DFT results

LuCuSi [P6_3/mmc, #194], La incorporated on the Lu sublattice (La_Lu), 1 in 8 by PBEsol -> energy of substitution 0.43 eV
Ba2Au2SnAs [P-6m2, #187], Zn incorporated on the As sublattice (Zn_As), 1 in 4 by vdW-DF3-opt2 (remark: doubtful: it includes the strain energy of another functional's geometry) -> energy of substitution 0.96 eV
chalcopyrite CuBS2, Na incorporated on the Cu sublattice (Na_Cu), 1 in 10 by PBEsol -> energy of substitution -0.24 eV
Ba2PtZn3Ga4 [P-4m2], Ni substituting for Pt, 1 in 4 by r2SCAN -> energy of substitution 1.42 eV
Lu2MnSe4 [I4_1/amd, #141], Hf incorporated on the Lu sublattice (Hf_Lu), 1 in 8 by optPBE-vdW (remark: doubtful: it includes the strain energy of another functional's geometry) -> energy of substitution 1.72 eV
HfIrCu4 [F-43m, #216], Au incorporated on the Ir sublattice (Au_Ir), 1 in 4 by r2SCAN -> energy of substitution -0.14 eV
chalcopyrite CdGeP2 [I-42d], Ta substituting for Ge, 1 in 8 by BEEF-vdW (remark: doubtful: it includes the strain energy of another functional's geometry) -> energy of substitution 0.41 eV
Al3N2As [P6_3mc, #186], Mg incorporated on the Al sublattice (Mg_Al) (next to 4 N), 1 in 24 by r2SCAN+SOC (remark: doubtful: it includes the strain energy of another functional's geometry) -> energy of substitution -1.00 eV
Mg5ZnGa6 [Immm, #71], In incorporated on the Mg sublattice (In_Mg) (site 1 of 3), 1 in 15 by LDA (remark: doubtful: it includes the strain energy of another functional's geometry) -> energy of substitution 0.36 eV
Y3Se2 [P-3m1, #164], Te incorporated on the Se sublattice (Te_Se), 1 in 14 by PBEsol -> energy of substitution 1.19 eV
silicon carbide [P3m1, #156], Ni incorporated on the Si sublattice (Ni_Si) (site 5 of 5), 1 in 35 by r2SCAN+rVV10 -> energy of substitution 4.43 eV
TiTaCr4 [F-43m, #216], Zr incorporated on the Ti sublattice (Zr_Ti), 1 in 4 by r2SCAN+rVV10 -> energy of substitution 0.50 eV